We ran r2SCAN on a (0001)-oriented surface of LaScHf<sub>2</sub>N<sub>4</sub> in No. 166 and found that its specific surface energy is 1.64 J m-2.
We ran r2SCAN on a (131)-oriented surface of Hf<sub>3</sub>Ni<sub>2</sub>Si<sub>3</sub> in No. 63 (spin polarisation off) and found that its vacuum work function is 4.36 eV.
We ran r2SCAN on Y2HfN2 in P-3m1 and found that its cell volume per atom is 16.7 A^3/atom.
We ran r²SCAN+rVV10 on GaPHF in P-3m1 and found that its compression modulus is 25 GPa.
When delafossite YCuO<sub>2</sub> in No. 166 is calculated with optB86b-vdW, the calculated density is 4.99 g/cm^3 and the decomposition energy ΔE<sub>d</sub> (compound minus competing phases) is 11 meV atom⁻¹.
We ran r²SCAN+rVV10 on NaLuTe<sub>2</sub> in No. 166 and found that its compression modulus is 36 GPa.
When Ni<sub>4</sub>B<sub>3</sub> in No. 20 is calculated with r2SCAN, the magnetic moment is 0.00 Bohr magnetons per atom.
We ran HSE06 on Rb3In4I7 in R3 and found that its theoretical smallest direct band-gap energy E<sub>g</sub>,dir is 3.12 eV, its theoretical electronic band gap E<sub>g</sub> with SOC included is 3.00 eV, its calculated density is 4.05 g/cm^3 and its decomposition energy ΔE<sub>d</sub> (compound minus competing phases) is 15 meV atom⁻¹.